DFT results

Task: estimate the vdW-DF2 result for a (110) film of AuAg8 (about 12 Å thick ({100} on the underlying cubic axes)).
Answer: mean density of states in a window of roughly ±0.2 eV centred on EF 0.283 states/eV per atom

Task: estimate the HSE06 result for the (001) surface of Tl2CdGeS4 (space group I-42m) (16.2 Å film).
Answer: calculated band gap 0.30 eV